Computed values

ωB97M-V without VV10//ωB97X-D3(BJ) predicts that gaseous BOCl2 (name: dichlorooxoboron) (remark: not checked against measurements) has a mean static electronic polarizability of 6.86 Å³. optB88-vdW//rev-vdW-DF2 gives H$_2$ on Br-precovered Mo(110) (6.2 Br/nm²) (1.12 nm² surface supercell) (remark: the same calculation in rev-vdW-DF2 missed its lab check on clean surfaces; it may split as it lands) a change in adsorption energy from the clean surface (positive if weaker) of 0.08 eV. LAK gives InNbS2 in P-6m2 (r2SCAN structure) a ballistic conductance per area (across the (0001) plane) of 0.197 ×10¹⁵ S/m², a ballistic conductance per area (across the (10-10) plane) of 0.326 ×10¹⁵ S/m², a ballistic conductance per area (across the (11-20) plane) of 0.318 ×10¹⁵ S/m² and a ballistic conductance per area (across the (10-11) plane) of 0.324 ×10¹⁵ S/m². r²SCAN gives Ru in P6$_3$/mmc (shear plane (0001), shear direction [1$\bar{1}$00], remaining stresses zero) a strain energy (at 1.4% shear strain) of 1.6 meV/atom, a strain energy (at 3.5% shear strain) of 10.1 meV/atom, a strain energy (at 7% shear strain) of 39.6 meV/atom, a strain energy (at 10.5% shear strain) of 84.0 meV/atom, a strain energy (at 12.2% shear strain) of 109.5 meV/atom and a strain energy (at 14% shear strain) of 135.6 meV/atom. LDA predicts that tetragonal (P42/nmc) ZrO$_2$:Zn with Zn at a cation-site fraction of 3.12% and compensating V_O at an O-site fraction of 1.56% (epitaxially strained to the (001) plane of the polar phase at -2% biaxial strain, in its own lowest-energy orientation, single Zr$_{31}$ZnO$_{63}$ SQS) (remark: not checked against measurements) has a mean optical permittivity of 5.54. B3LYP-D4/C-PCM predicts that the transition state in the aqueous cleavage of the Zr-O bond of ZrF3-OZr(OH)3 (a cluster model of ZrO2) by water (3 further explicit waters, in pure water, hydrolysis; at this point: Zr-O breaks) has a Zr-O distance (bond to the leaving group) of 2.925 Å and a magnitude of the imaginary frequency of 112 cm-1. HSE06 ΔSCF on r2SCAN+rVV10 geometries predicts that a surface O atom (bonded to Si, and to W of the adsorbate; accepting an H bond from O; 0.6 Å below the adsorbate-free surface's top heavy atom) beside the adsorbed product of the step O-H* + O-W(NtBu)2(NMe2)* → (O)2W(NtBu)2* + HNMe2 (earlier: W(NtBu)2(NMe2)2 binds at O-H and loses NMe2 as HNMe2) on amorphous SiO$_2$ surface with OH at an areal density of 4.1 nm⁻² (adsorbate coverage of 0.69 per nm²) (remark: its lab check passed, but had no case like this; one small patch, and a learned potential made the glass; the surface is metastable, as it has a lower form; the product may have lower forms) has a core-level O 1s binding energy (from the vacuum level of the adsorbate-free surface, calibrated to one measured line) of 537.50 eV and a core-level O 1s binding-energy shift (relative to the substrate's own line) of -0.67 eV. rev-vdW-DF2 gives the reaction N2H4* → 2 NH2* on Rh(111) precovered with 2.0 CH2CHCH2 per nm² (1.01 nm² cell) a N-N distance in the transition state (breaking bond) of 1.94 Å, a magnitude of the transition state's imaginary frequency (rigid slab) of 295 cm-1, a net Bader charge on the adsorbate in the transition state of -0.08 e and a zero-point correction to the forward barrier of -0.10 eV. transition-state theory on rev-vdW-DF2//r2SCAN+rVV10 predicts that the etch step (*Si)3SiF + HF(g) + H2O(g) → (*Si)2SiF2 + *SiH + H2O(g) (HF breaking the Si-Si back bond, with H2O as the proton's relay) on Si(111), with one H on each top Si atom (1.15 nm² cell) (remark: r2SCAN+rVV10 missed its lab check on barriers; a lower path may exist; other bonds change too) has a log10 of the rate constant of crossing the barrier in s⁻¹ (from the adsorbed state, 25 °C) of -17.5, a log10 of the rate constant of crossing the barrier in s⁻¹ (from the adsorbed state, 250 °C) of -5.3 and a log10 of the rate constant of crossing the barrier in s⁻¹ (from the adsorbed state, 600 °C) of 1.3. r2SCAN+rVV10 gives the reaction O-H* + O-Hf(MeCp)2(OMe)* → (O)2Hf(MeCp)2* + MeOH (later ligand exchange; following O-H* + Hf(MeCp)2Me(OMe) → O-Hf(MeCp)2(OMe)* + CH4; the grafted Hf is bonded to one O of the surface) on hydroxylated monoclinic HfO2(-111), with 2.3 terminal OH and 2.3 bridging OH per nm² (1.31 nm² cell) (remark: other bonds change too) a H-O distance at the transition state (a bond that the reaction forms) of 1.03 Å, a Hf-O distance at the transition state (a bond that the reaction forms) of 2.07 Å, a O-H distance at the transition state (a bond that the reaction breaks) of 1.49 Å, a Hf-O distance at the transition state (a bond that the reaction breaks, shorter of two) of 2.42 Å, a Hf-O distance at the transition state (a bond that the reaction breaks, longer of two) of 3.08 Å and a lower bound on the transition state's imaginary frequency of 33 cm-1. GGA-PBEsol gives polar orthorhombic (space group No. 29) HfO$_2$ co-substituted with Y (6.25% of cation sites) and Ce (3.12% of cation sites) plus compensating O-site vacancies (1.56% of O sites) (zero stress, single Hf$_{29}$Y$_2$CeO$_{63}$ SQS, homogeneous polarization switching via Pbcm, O ions crossing the cation planes) (remark: not checked against measurements) a switching barrier of 162.0 meV per formula unit, an energy of the reversed state relative to the start, with the dopants left in place of 13.7 meV per formula unit and a spontaneous polarization (half the charge switched along c) of 68.6 μC/cm². r2SCAN+rVV10 predicts that an unsupported 5-cation-layer Hf$_{0.5}$Zr$_{0.5}$O$_2$ ($\bar{1}$11) slab cleaved from the monoclinic P21/c phase (alternate-plane Hf/Zr ordering, ε$_{biaxial}$ = -3%, bare surfaces) (remark: not checked against measurements) has an effective coordination number in cation layer 1 (counted from the face with the higher vacuum level) of 5.9, an effective coordination number in cation layer 2 (counted from the face with the higher vacuum level) of 6.8, an effective coordination number in cation layer 3 (counted from the face with the higher vacuum level) of 6.8, an effective coordination number in cation layer 4 (counted from the face with the higher vacuum level) of 6.8 and an effective coordination number in cation layer 5 (counted from the face with the higher vacuum level) of 5.9. r²SCAN predicts that an O atom (bonded to 2 Ga and 2 Zn; 3.79 Å from the defect) at an O vacancy holding one H (charge -1; as H on metal; the missing O was bonded to 2 In, 1 Ga and 1 Zn; nearest metals In at 2.0 Å, In at 2.2 Å, Ga at 2.2 Å, Zn at 2.3 Å and Ga at 3.5 Å) in amorphous In-Ga-Zn oxide (In:Ga:Zn = 1:3:2) (remark: such values missed their lab check; a learned potential made the glass; metals trap two of the electrons, and in HSE06 such forms are almost never as stable as charge +1; the sign means little, as η is near 1) has a quadrupole coupling C_Q of ¹⁷O of 3.10 MHz and a field-gradient asymmetry η of 0.93. r2SCAN+rVV10 gives the ligand transfer F* + BCl3 → Cl* + BFCl2, which hands Cl to a top Zr atom (originally bonded to 5 F and 3 O; already with 2 Cl in place of as many F) on fluorinated monoclinic ZrO2(-111), with 18.0 F per nm² (1.33 nm² cell) (remark: the starting surface has a lower form; the surface is metastable, as it has a lower form) a zero-point correction to the activation barrier (from the adsorbed state) of 0.00 eV, a zero-point correction to the transition-state energy (relative to the separated reactants) of 0.02 eV and a zero-point correction to the adsorption energy before reaction of 0.02 eV. optB88-vdW//r2SCAN+rVV10 gives the reaction O-H* + Hf(NMe2)4 → O-Hf(NMe2)3* + HNMe2 (Hf(NMe2)4 = tetrakis(dimethylamido)hafnium) at a full inhibitor layer of ethanol (bound by EtOH + OH* → C2H5O* + H2O; 3.4 per nm²) on amorphous MoO3 with 4.1 OH per nm² (a model of molybdenum's native oxide) (1.46 nm² cell) (remark: not checked against measurements; from a constrained structure, not a true saddle; may be too low, as electrons probably enter the slab's coarsely sampled conduction band; one patch of a glass that a learned potential made) a transition-state energy (relative to the separated reactants) of -1.27 eV. RPBE on r2SCAN+rVV10 geometries gives isolated Ti atom on defective free-standing ML InSe (one V_Se, upper face) (remark: the same calculation in r2SCAN+rVV10 missed its lab check) an energy relative to the free atom (at the transition state for passing through) of -2.32 eV and an energy relative to an adatom on the pristine sheet (at the transition state for passing through) of -0.82 eV. B2GP-PLYP-D3(BJ)//ωB97X-D3(BJ) gives Ta(NH$_2$)$_4$⁻ formation through loss of neutral NH$_2$ in DEA to gaseous Ta(NH$_2$)$_5$ (remark: not checked against measurements) a thermochemical threshold energy at 0 K of 3.82 eV. rev-vdW-DF2 gives As-substituted Al$_3$Ta(110) (Al-terminated, one Al → As, site depth 1.1 Å) (remark: this method missed its lab check on pure metals) a substitution energy (As taken from gaseous AsH3 minus 3/2 H2, Al returned to solid Al) of -0.34 eV and a segregation energy (from the like site 4.0 Å deep, negative if this site is favored) of -0.41 eV. B3LYP-D4/C-PCM with 12 explicit outer waters predicts that aqueous [GaCl(H2O)5]²⁺ (octahedral, singlet) has a mean bond length from Ga to Cl of 2.284 Å, a mean bond length from Ga to water of 2.033 Å, a number of hydrogen bonds donated to the outer waters of 9 and a number of hydrogen bonds accepted from the outer waters of 1. r²SCAN gives a Ga atom (bonded to 5 O at 1.86 to 2.13 Å) (the lower in coupling of 2 such) in amorphous InGaZnO_x (In/Ga/Zn molar ratio 2/2/1) (quenched, defect-free, sample ID 5) (remark: such values missed their lab check; a learned potential made the glass) a quadrupole coupling C_Q of ⁷¹Ga of -10.4 MHz and a field-gradient asymmetry η of 0.15. GGA-PBEsol predicts that Ge:ZrO$_2$ in the antipolar Pbca phase, 9.38 cation% Ge (fully relaxed, single Zr$_{29}$Ge$_3$O$_{64}$ SQS) (remark: not checked against measurements) has a shortest edge of the pseudocubic cell of 5.002 Å, a middle edge of the pseudocubic cell of 5.061 Å and a longest edge of the pseudocubic cell of 5.216 Å. transition-state theory on PBE0-D3(BJ) gives the gas-phase reaction Rh(MeCp)(cod) + H2 → RhH(cod) + MeCpH (cod: 1,5-cyclooctadiene) (remark: not checked against measurements; the saddle lies below the separated products; oxidative addition wasn't searched) a log10 of the rate per molecule in s⁻¹ under 100 Pa of the co-reactant (200 °C) of -11.6, a log10 of the rate per molecule in s⁻¹ under 100 Pa of the co-reactant (300 °C) of -8.9 and a log10 of the rate per molecule in s⁻¹ under 100 Pa of the co-reactant (400 °C) of -7.0. HSE06+D3(BJ) gives an O vacancy near the interface of amorphous HfO$_2$ on one-layer WSe$_2$ (at a depth of 2.0 Å in amorphous HfO$_2$ from interface 2, 3-fold coordinated by Hf) (remark: one site in one model) a net spin moment (charge state +2) of 0.00 μB and a shortest distance across the vacancy, Hf-Hf (charge state +2) of 3.65 Å. r2SCAN+rVV10 gives the reaction Hf(OtBu)4 → Hf(OtBu)3* + OtBu* (Hf(OtBu)4 = tetrakis(tert-butoxo)hafnium) on clean TiSi$_2$(001) with the C54 structure (1.57 nm² surface unit cell) (remark: the saddle may be that of another motion; the slab has a lower form) a Hf-O distance at the transition state (a bond that the reaction breaks) of 3.98 Å and a lower bound on the transition state's imaginary frequency of 196 cm-1. r2SCAN ΔSCF gives an O atom (neighbours Ga at 1.96 Å (which has 5 O), Ga at 2.02 Å (5 O), In at 2.14 Å (5 O), Ga at 2.24 Å (6 O)) in amorphous ternary oxide containing indium and gallium in a mole ratio of 1 to 2 (quenched, defect-free, sample ID 1) (remark: not checked against measurements; a learned potential made the glass) a core-level O 1s binding-energy shift (relative to its element's mean in the defect-free film) of 0.47 eV. PBEsol on HSE06 geometries predicts that a H interstitial defect in AlN (charge 0, spin 1/2, about C3v symmetry, nucleus: Al with 4 N at 1.89 to 1.92 Å and 1 H at 1.97 Å, 1.97 Å from the atom with the most spin, mean of 3 alike) (remark: this charge is never the stable one; the isotropic part lacks core polarization) has an isotropic ²⁷Al hyperfine coupling a of 0.40 MHz and an axial ²⁷Al hyperfine coupling b (A∥ = a + 2b) of 1.58 MHz. r²SCAN gives a Zr dopant on a Ga site in GaAl$_7$N$_8$ in Cm (atomically ordered alloy) a unpaired electrons (charge +1) of 0.0 and a unpaired electrons (charge 0) of 1. rev-vdW-DF2 predicts that SiC adsorbed on Al/Ni-terminated NiAl(110) has a net Bader charge on the adsorbate of -1.38 e, a work function change on adsorption (one adsorbate per 0.94 nm²) of 0.00 eV and a highest harmonic wavenumber of the adsorbate of 787 cm-1. rev-vdW-DF2//PBE0-D3(BJ) predicts that the gas-phase reaction HiPr-amd → CH3CH(CH3)NC(CH3)NC(CH3)CH3 + H2 (HiPr-amd: N,N'-diisopropylacetamidine) (remark: not checked against measurements) has a reaction enthalpy at 298 K of 85.3 kJ/mol. ωB97M-V//ωB97X-D3(BJ) gives gaseous ZnMe(CH2Ph) (name: (benzyl)(methyl)zinc) (remark: not checked against measurements; the ion is at best metastable) an adiabatic electron affinity of -0.22 eV and an anion vertical detachment energy of 0.47 eV. r2SCAN+rVV10 gives the 180° polarization domain wall on (21$\bar{3}$0) in wurtzite-structure MgS (IDB*-type boundary kinked every 2½ cells, advancing by displacement of its kinks) (remark: this method missed its lab check) an expansion across the wall of 8 pm. HSE predicts that a Cr interstitial defect in zinc-blende AlP in F$\bar{4}$3m (remark: a lower state may be missing; a charge may not be stable; this method missed its lab check on levels) has an emission width at 300 K (electron capture at charge +2) of 0.29 eV.